Simulation summary

orthorhombic Fr2S2 (Immm, orthorhombic) by r2SCAN+rVV10 shifted to the HSE06 gap -> refractive index at long wavelengths 1.85, electronic permittivity 3.40, refractive index at 589 nm 1.91, birefringence at long wavelengths 0.172, birefringence at 589 nm 0.192, onset of direct absorption at 1 per μm 2.89 eV
hexagonal Cs2RbBi (P6_3/mmc, hexagonal) by r2SCAN+rVV10 shifted to the HSE06 gap -> refractive index at long wavelengths 2.75, electronic permittivity 7.57, refractive index at 589 nm 2.00, birefringence at long wavelengths 0.124, birefringence at 589 nm 0.939, onset of direct absorption at 1 per μm 0.73 eV